Simulation summary

1. α-cristobalite SiO₂(101) surface with 4.9 single silanol groups per nm², surface O atom (bonded to H and Si, and to Al of the adsorbate; donating an H bond to Cl; level with the adsorbate-free surface's top heavy atom) beside the adsorbed product of the step Al-O-H* + HfCl4 → Al-O-HfCl3* + HCl (earlier: AlMe3 monomer binds at O-H and loses Me as CH4, then H2O replaces the grafted group's Me with OH, releasing CH4 (twice)), coverage 0.61 per nm²: r²SCAN+rVV10 (remark: the product may have lower forms) bond length O-H 1.00 Å, bond length O-Si 1.68 Å, bond length O-Al (to the adsorbate) 1.93 Å, hydrogen-bond length from H to its acceptor (donated to Cl) 2.05 Å
2. amorphous InGaZnO4 (cooled at 3 K/ps), In atom (bonded to 6 O; 2.58 Å from the defect) at interstitial H (charge +1; as a hydroxyl; nearest metals In at 2.6 Å, Zn at 2.6 Å, In at 2.6 Å, Ga at 2.7 Å and Zn at 2.9 Å): LAK on r²SCAN geometries (remark: such values missed their lab check, which had only other elements; a learned potential made the glass; includes a lasting rearrangement of the glass) quadrupole coupling C_Q of ¹¹⁵In 219 MHz